First-principles data

Compound  Space group  Case  Functional  Remark  Specific surface energy [J m⁻²]
Ta10W  C2/m, monoclinic  (100) face, 5.8 Å thick  HSE06 hybrid DFT  doubtful: it includes the strain energy of another functional's geometry  3.0
RhSnTe  P21/c, monoclinic  (001) face, 12.0 Å thick  r2SCAN+rVV10  -  1.0
ScNiAl2  Cmcm, orthorhombic  (001) face, 6.6 Å thick  DFT (PBEsol)  -  2.1
Ta6W5Ru  Immm  (001) surface, 13.6 Å film  HSE06 hybrid DFT  doubtful: it includes the strain energy of another functional's geometry  3.4
LuHOSe  P21/m, monoclinic  (100) face, 5.1 Å thick  MACE-MPA-0 (machine-learned potential)  -  0.5
L21 ScPd2In  -  (110) face, 9.2 Å thick  vdW-DF3-opt1  doubtful: it includes the strain energy of another functional's geometry  1.4
CaCu2As2  P4/nmm  (100) surface, 4.1 Å film  WC  doubtful: it includes the strain energy of another functional's geometry  0.9
La2PtPd2  Immm  (100) surface, 12.4 Å film  r2SCAN+SOC  doubtful: it includes the strain energy of another functional's geometry  1.2